Simulation summary

When unstrained MgSiO3 (enstatite, Pbca) is measured, the band gap is 8.8 eV (300 K, normal-incidence specular reflectance). RPBE predicts that MgSiO3 (magnesium metasilicate) [C2/m] (biaxially strained by -3% in the (100) plane) has a calculated band-gap energy of 5.29 eV.
PBE+D4 predicts that TlGaSTe [Pm] has a calculated band-gap energy of 0.31 eV.
DFT-PBEsol predicts that Ba2F6Sr [P-3m1] has a calculated band-gap energy of 6.72 eV.
PBE0 gives O9Pb3SiTi2 [P4/mmm] a calculated band-gap energy of 3.00 eV.